interstitial oxygen near the interface between amorphous SiO2 and the underlying amorphous InGaZnO4, distance 5.1 Å into a-InGaZnO4 from interface 1, bonding: 1 O (q = +2), 1 Ga + 1 In + 1 Zn (q = 0) by HISS (remark: one site in one model; a metastable level in HSE06; includes a wider rearrangement of the stack; not converged with the cell's size; its depth differs with its charge; the same calculation in HSE06 missed its lab check) => transition level above valence band of amorphous InGaZnO4 (+2/+1) 2.29 eV